Computed values

Q: What does HSE give for K₄HClBr₂ (space group #10) (+2.25% biaxial strain parallel to (001), zero out-of-plane strain)?
A: The calculated smallest direct gap is 4.875 eV.